Calculated properties

[ωB97X-D3(BJ)] gaseous Mg(OH)(hfac), name: (hexafluoroacetylacetonato)(hydroxo)magnesium: Hirshfeld charge on Mg = 0.70 e, Hirshfeld charge on the OH ligand = -0.39 e, Hirshfeld charge on the hexafluoroacetylacetonato ligand = -0.31 e